r2SCAN+rVV10 predicts that In$_{0.47}$Zn$_{0.27}$W$_{0.16}$Ga$_{0.1}$O$_{1.605}$ glass (remark: a learned potential made the glass) has a high-frequency relative permittivity (ε$_{∞}$) of 4.27 and a static dielectric constant of 17.0. r2SCAN+rVV10 predicts that amorphous PbBaBiOx (Pb:Ba:Bi = 50:40:10) (remark: a learned potential made the glass) has a κ$_{min}$ (Cahill-Pohl, 300 K) of 0.33 W/m·K, a high-temperature k$_{min}$ from the Cahill model of 0.34 W/m·K, a longitudinal wave velocity of 2.38 km/s and a v$_{T}$ of 1.28 km/s. r2SCAN+rVV10 predicts that Si$_{0.59}$Zn$_{0.23}$Y$_{0.11}$Na$_{0.07}$O$_{1.61}$ glass (remark: a learned potential made the glass) has a specific mass of 3.18 g cm⁻³. r2SCAN+rVV10 predicts that amorphous Hf87Zr13 oxide (remark: a learned potential made the glass) has a specific heat capacity in the harmonic approximation at 100 K of 0.119 kJ/(kg K), a specific heat capacity in the harmonic approximation at 150 K of 0.178 kJ/(kg K), a specific heat capacity in the harmonic approximation at 200 K of 0.225 kJ/(kg K), a specific heat capacity in the harmonic approximation at 250 K of 0.259 kJ/(kg K), a specific heat capacity in the harmonic approximation at 300 K of 0.285 kJ/(kg K) and a specific heat capacity in the harmonic approximation at 400 K of 0.317 kJ/(kg K). r2SCAN+rVV10 predicts that Hf$_{0.88}$Y$_{0.12}$O$_{1.94}$ glass (remark: a learned potential made the glass) has a specific heat capacity in the harmonic approximation at 500 K of 0.330 kJ/(kg K) and a specific heat capacity in the harmonic approximation at 600 K of 0.341 kJ/(kg K). DFT-r2SCAN predicts that a silicon dopant on an oxygen site in O$_{0.625}$Al$_{0.25}$Hf$_{0.125}$ glass (averaged over sites, E$_{F}$ = E$_{VBM}$, relative to elemental Si and O$_{2}$ molecules) (remark: the same calculation in HSE06 failed its lab check; a learned potential made the glass) has a formation energy for q = +2 of 2.69 eV, a formation energy for q = +1 of 5.99 eV, a formation energy for q = 0 of 8.92 eV, a formation energy for q = -1 of 12.60 eV and a formation energy for q = -2 of 16.13 eV. r2SCAN+rVV10 predicts that Si–C–N–H glass (22 at.% Si, 46 at.% C, 14 at.% N and 18 at.% H, density 2.382 g/cm³) (remark: a learned potential made the glass) has a specific heat capacity in the harmonic approximation at 500 K of 1.19 kJ/(kg K) and a specific heat capacity in the harmonic approximation at 600 K of 1.31 kJ/(kg K). r2SCAN+rVV10 gives Hf$_{0.68}$Y$_{0.17}$Mg$_{0.15}$O$_{1.765}$ glass (remark: a learned potential made the glass) a gravimetric density of 8.094 g cm⁻³, a tensile modulus of 138.923 GPa, an average cation coordination number of 6.178, a mean bond distance of 2.133 Å and a formation energy E$_{f}$ of -3.666 eV per atom.